DFT results

Cl solute at the Σ5(210)[001] STGB in fcc Au (Γ = 1/0.76 atoms/nm²) was studied in RPBE (remark: the same calculation in r2SCAN missed its lab check), where its energy change on moving the solute from a substitutional site in bulk Au to the most stable segregation site equals -0.76 eV.